In2Al2PAs3 in Amm2, neutral Al-on-P antisite, 32-atom cell by PBEsol → calculated gap between filled and empty levels 0.000 eV
VNb₄O₁₂ in P1, No. 1, titanium dopant on a niobium site (site 2 of 4), sublattice concentration 1/8 by r2SCAN+D3(BJ)-ATM → calculated gap between filled and empty levels 0.587 eV
Sr₃GeN₃ in R3̄, No. 148 by HSE06 → calculated gap between filled and empty levels 0.871 eV
ordered InP₀.₅As₀.₅ in P3m1, No. 156, neutral vacant arsenic site (site 3 of 4), supercell size: 48 atoms by DSH → calculated gap between filled and empty levels 0.000 eV, largest spin moment on one atom 0.073 μB